We ran SevenNet-0 (machine-learned potential) on LaAgTe2 (space group R-3m) and found that its elastic stiffness constant C11 is 45.33 GPa, its elastic stiffness constant C12 is 34.86 GPa, its elastic stiffness constant C13 is 25.66 GPa, its elastic stiffness constant C33 is 41.90 GPa and its elastic stiffness constant C44 is 4.22 GPa.
We ran MACE-MPA-0 (machine-learned potential) on Li2YBaO5 (space group P4/mmm) (remark: doubtful: it relaxed to a cell whose proportions differ from the given one's by over 8%) and found that its elastic stiffness constant C11 is 107.0 GPa, its elastic stiffness constant C12 is 93.96 GPa, its elastic stiffness constant C13 is 76.70 GPa, its elastic stiffness constant C33 is 128.7 GPa and its elastic stiffness constant C44 is 18.76 GPa.
We ran rigid-ion Morse (force field) on SnSiO4 (space group I-4) (on the lattice of GeSiO4) and found that its elastic stiffness constant C11 is 31.24 GPa, its elastic stiffness constant C12 is -12.43 GPa, its elastic stiffness constant C13 is 7.24 GPa, its elastic stiffness constant C33 is 14.82 GPa and its elastic stiffness constant C44 is -7.56 GPa.
When Ag3Pd2 (space group P4/mmm) is calculated with PET-OMat-S (machine-learned potential), the elastic stiffness constant C11 is 107.6 GPa, the elastic stiffness constant C12 is 116.4 GPa, the elastic stiffness constant C13 is 107.2 GPa, the elastic stiffness constant C33 is 121.4 GPa and the elastic stiffness constant C44 is 68.62 GPa.
When CuCdPdLa (space group F-43m) is calculated with SevenNet-0 (machine-learned potential), the elastic stiffness constant C11 is 95.46 GPa, the elastic stiffness constant C12 is 68.31 GPa and the elastic stiffness constant C44 is -20.02 GPa.
When fcc antimony is calculated with MACE-MPA-0 (machine-learned potential), the elastic stiffness constant C11 is 56.57 GPa, the elastic stiffness constant C12 is 71.78 GPa and the elastic stiffness constant C44 is 17.66 GPa.
We ran SevenNet-l3i5 (machine-learned potential) on PbSiCSn (space group P3m1) and found that its elastic stiffness constant C11 is 66.07 GPa, its elastic stiffness constant C12 is 38.39 GPa, its elastic stiffness constant C13 is 25.60 GPa, its elastic stiffness constant C33 is 111.7 GPa and its elastic stiffness constant C44 is -11.76 GPa.
When InAgAuPd (space group R-3m) is calculated with MACE-MPA-0 (machine-learned potential), the elastic stiffness constant C11 is 152.4 GPa, the elastic stiffness constant C12 is 92.72 GPa, the elastic stiffness constant C13 is 70.84 GPa, the elastic stiffness constant C33 is 177.7 GPa and the elastic stiffness constant C44 is 12.26 GPa.
We ran PET-OMat-S (machine-learned potential) on IrNiSi2 (space group P4mm) (remark: doubtful: the cell is unstable against strain in DFT) and found that its elastic stiffness constant C11 is 175.2 GPa, its elastic stiffness constant C12 is 232.5 GPa, its elastic stiffness constant C13 is 156.4 GPa, its elastic stiffness constant C33 is 377.1 GPa and its elastic stiffness constant C44 is 109.1 GPa.
We ran MACE-MPA-0 (machine-learned potential) on TiTaCV (space group R3m) and found that its elastic stiffness constant C11 is 313.9 GPa, its elastic stiffness constant C12 is 139.9 GPa, its elastic stiffness constant C13 is 106.8 GPa, its elastic stiffness constant C33 is 282.9 GPa and its elastic stiffness constant C44 is -11.79 GPa.
We ran GGA-PBEsol on sodium oxide (space group Pn-3m) and found that its elastic stiffness constant C11 is 27.71 GPa, its elastic stiffness constant C12 is 32.20 GPa and its elastic stiffness constant C44 is 14.31 GPa.
When Ta2BiAgO7 (space group P4/mmm) is calculated with MACE-MPA-0+D3(BJ) (machine-learned potential), the elastic stiffness constant C11 is 186.8 GPa, the elastic stiffness constant C12 is -22.25 GPa, the elastic stiffness constant C13 is 30.49 GPa, the elastic stiffness constant C33 is 96.50 GPa and the elastic stiffness constant C44 is -406.8 GPa.
We ran PET-MAD-S 1.6 (machine-learned potential) on LiBiTe2 (space group R3m) and found that its elastic stiffness constant C11 is 24.99 GPa, its elastic stiffness constant C12 is 30.67 GPa, its elastic stiffness constant C13 is 14.41 GPa, its elastic stiffness constant C33 is 19.37 GPa and its elastic stiffness constant C44 is 7.15 GPa.
We ran DFT-LDA on indium suboxide (space group Pn-3m) (remark: doubtful) and found that its elastic stiffness constant C11 is 82.98 GPa and its elastic stiffness constant C12 is 54.92 GPa.
We ran GGA-PBE on InBN2 (space group P3m1) (remark: doubtful: the cell is unstable against strain in DFT) and found that its elastic stiffness constant C11 is -332.5 GPa, its elastic stiffness constant C12 is 659.5 GPa, its elastic stiffness constant C13 is 99.27 GPa, its elastic stiffness constant C33 is 521.1 GPa and its elastic stiffness constant C44 is 22.85 GPa.
When AuYOSe (space group R3m) is calculated with MACE-MPA-0 (machine-learned potential), the elastic stiffness constant C11 is 84.00 GPa, the elastic stiffness constant C12 is 89.34 GPa, the elastic stiffness constant C13 is 47.86 GPa, the elastic stiffness constant C33 is 69.63 GPa and the elastic stiffness constant C44 is 7.17 GPa.
When BiNiCuAg (space group F-43m) is calculated with PET-OMat-S (machine-learned potential), the elastic stiffness constant C11 is 92.11 GPa, the elastic stiffness constant C12 is 99.88 GPa and the elastic stiffness constant C44 is -0.23 GPa.
We ran GGA-PBEsol on Al2O2Se (space group I4/mmm) (remark: doubtful: the cell is unstable against strain in DFT) and found that its elastic stiffness constant C11 is 242.8 GPa, its elastic stiffness constant C12 is 159.7 GPa, its elastic stiffness constant C13 is 42.21 GPa, its elastic stiffness constant C33 is 190.5 GPa and its elastic stiffness constant C44 is -29.30 GPa.
When AgMo (space group Pm-3m) is calculated with PET-OMat-S (machine-learned potential) (remark: doubtful: the cell is unstable against strain in DFT), the elastic stiffness constant C11 is 63.48 GPa, the elastic stiffness constant C12 is 216.6 GPa and the elastic stiffness constant C44 is 108.9 GPa.
We ran SevenNet-0 (machine-learned potential) on In2TeO (space group R-3m) and found that its elastic stiffness constant C11 is 27.95 GPa, its elastic stiffness constant C12 is 110.7 GPa, its elastic stiffness constant C13 is 40.46 GPa, its elastic stiffness constant C33 is 58.51 GPa and its elastic stiffness constant C44 is 21.44 GPa.
We ran DFT-LDA on Mo (space group Fm-3m) (remark: doubtful: the cell is unstable against strain in DFT) and found that its elastic stiffness constant C11 is 140.7 GPa, its elastic stiffness constant C12 is 336.4 GPa and its elastic stiffness constant C44 is 9.93 GPa.
We ran DFT-LDA on CdSnO2 (space group P4mm) (remark: doubtful: the cell is unstable against strain in DFT) and found that its elastic stiffness constant C11 is 47.30 GPa, its elastic stiffness constant C12 is 79.23 GPa, its elastic stiffness constant C13 is 22.76 GPa, its elastic stiffness constant C33 is 31.16 GPa and its elastic stiffness constant C44 is -19.59 GPa.
We ran GGA-PBEsol on fluorite-type zirconium dihydride (remark: doubtful: the cell is unstable against strain in DFT) and found that its elastic stiffness constant C11 is 94.75 GPa, its elastic stiffness constant C12 is 167.0 GPa and its elastic stiffness constant C44 is -33.34 GPa.
When WHfAg2S6 (space group R3) is calculated with MACE-MPA-0 (machine-learned potential), the elastic stiffness constant C11 is 45.35 GPa, the elastic stiffness constant C12 is 86.62 GPa, the elastic stiffness constant C13 is 29.51 GPa, the elastic stiffness constant C33 is 68.37 GPa and the elastic stiffness constant C44 is -83.30 GPa.